Computed values

Formula  Method  Energy relative to the hcp structure [meV/atom]
face-centered cubic Ti  PET-MAD-S 1.6 (machine-learned potential)  63.70